| formula | space group | system | method | result |
|---|---|---|---|---|
| monoclinic Hf₃AsN₃ | C2/m, #12 | start: HSE06 | G0W0@HSE06 (with r2SCAN's spin-orbit coupling added) | lowest direct QP gap from one-shot GW on HSE06 with spin-orbit interaction included 1.79 eV; excess of the smallest direct quasiparticle bandgap over the fundamental one in one-shot GW from HSE06, with spin–orbit interaction 0.67 eV |
| (0001) rhombohedral Hf₂Zr₇TlC₈Sb surface | R3m, #160 | - | r²SCAN | surface energy 0.15 J/m2 |
| Pt5Si4 | P21/m | - | r²SCAN | average volume per atom 15.3 A^3/atom |
| (010) orthorhombic Y₂Mn₂B₇C surface | Pmc2₁, #26 | - | r²SCAN | work function Φ 4.10 eV |
| orthorhombic Li₂BeSi₂Te₂Se₄ | Fdd2, #43 | - | r2SCANh | average volume per atom 24.4 A^3/atom |
| (001) tetragonal SmCuAl₃ surface | P4/nmm, #129 | - | r²SCAN | work function Φ 3.00 eV |
| monoclinic lanthanum tantalate | P2₁/c, #14 | - | r²SCAN | E_ST (electron) 0.05 eV; electron polaron level below the CBM 1.44 eV |
| SrB5C2N2H3 | Cm | Be on B's site | derived from HSE06, and from the study of a defect (r2SCAN, against HSE06's band edges) | depth of the dopant acceptor level from the nearest band edge 1.15 eV |
| tetragonal CaCuF₄ | I4/mcm, #140 | - | a learned potential, on slabs that it relaxed and DFT didn't | area-weighted surface energy of the Wulff shape (MLIP-relaxed slabs, no DFT relaxation) 0.71 J/m2; fractional contribution of the dominant facet family to the Wulff surface area, using MLFF-relaxed rather than DFT-relaxed slabs 50 %; Wulff shape flatness (MLIP-relaxed slabs, no DFT relaxation) 1; elongation of the Wulff polyhedron based on surface slabs relaxed by a machine-learned force field instead of DFT 1.09; sphericity of the equilibrium crystal shape from slabs relaxed with a machine-learning potential rather than DFT 0.94 |
| orthorhombic Zr₂Se₃ | Fddd, #70 | - | r2SCAN+rVV10 | magnetic moment 0.00 Bohr magnetons per atom |
| hexagonal TlHf₄Te₅ | P-6m2, #187 | - | r2SCAN+rVV10 | shear modulus 35 GPa; elastic modulus (E) 91 GPa |
| LiCa3ErO5 | Cc | - | r²SCAN | average volume per atom 13.1 A^3/atom |
| YInO3 | P63cm | - | r²SCAN | formation energy from the elements -2.86 eV/atom |
| Ni3In2Sb | P-6m2 | (0001) surface | the study of adsorption in HSE06 (starting from r2SCAN's structures) | energy of hydrogen adsorption with the Heyd–Scuseria–Ernzerhof (HSE06) functional -1.03 eV; energy of sulfur adsorption with the Heyd–Scuseria–Ernzerhof (HSE06) functional -1.96 eV; HSE06 adsorption energy difference ΔE_H* − ΔE_S* 0.93 eV |
| rhombohedral Ru₄SeS₇ | R3, #146 | start: r²SCAN | G0W0@r2SCAN | lowest direct r2SCAN+G0W0 bandgap 1.25 eV; difference between the direct and fundamental band gaps (G0W0 from r2SCAN) 0.24 eV |
| MnSiO3 | P21/c | - | r2SCAN+U | shear modulus 48 GPa; elastic modulus (E) 121 GPa |
| orthorhombic SrAu₂SiS₄ | I222, #23 | - | r²SCAN | bulk modulus K 31 GPa |
| triclinic Na₁₀H(CH₃)(CN₂)₄ | P-1, #2 | - | r2SCAN+rVV10 | E_ST (hole) 1.37 eV; self-trapped hole level depth 2.71 eV |
| tetragonal Li₄AgI₅ | I-4, #82 | - | HSE | calculated minimum direct band gap 4.61 eV |
| hexagonal Cs₂Pd₉Ge₂Si₂ | P-62m, #189 | - | r²SCAN | crystallographic density D_x 7.37 g/cc; atomization energy per atom 4.01 eV/atom; total DOS at the Fermi energy 0.285 per eV per atom |
| hexagonal Al₃SbTe₃ | P6₃mc, #186 | - | r2SCAN+rVV10 | magnetic moment 0.00 Bohr magnetons per atom |
| tetragonal LaRuIrSi₂ | I-4m2, #119 | - | GGA-PBEsol | magnetic moment 0.00 Bohr magnetons per atom |
| SrPa2O6 | P-31m | - | r²SCAN | shear modulus 37 GPa; elastic modulus (E) 96 GPa |
| (012) orthorhombic Cs₂AgVS₄ surface | Fddd, #70 | - | r²SCAN | surface energy 0.18 J/m2 |
| Pt5SnBi | I4/mmm | - | r²SCAN | shear modulus 57 GPa; elastic modulus (E) 156 GPa |
| tetragonal Ba₂LaBO₅ | I4/mcm, #140 | - | HSE | magnetic moment 0.00 Bohr magnetons per atom |
| orthorhombic Er₃Rh₂Ge₃ | Cmcm, #63 | - | r²SCAN | average volume per atom 19.4 A^3/atom |
| (010) monoclinic KAgSc₂V₄O₁₄ surface | Pc, #7 | slab: large | the study of adsorption in HSE06+D4 (starting from r2SCAN's structures) | O* adsorption energy ΔE_ads (hybrid DFT, HSE06+D4) 3.30 eV |
| CoRhGe2 | Pmn21 | - | r²SCAN | max. atomic moment 0.96 μ_B; net magnetization 0.00 T; absolute value of the spin polarization at E_F 0.00 %; ferromagnetic stabilization energy relative to the lowest competing magnetic order -24 meV per magnetic atom |
| Ta4S | P4/nmm | - | r2SCAN+rVV10 | bulk modulus K 110 GPa |
| tetragonal Li₂HgZn₂SnS₆ | P-4, #81 | - | r²SCAN | crystallographic density D_x 4.18 g/cc; atomization energy per atom 3.17 eV/atom |
| monoclinic Cs₂MgSiS₄ | P2/c, #13 | - | HSE | calculated energy gap 4.25 eV |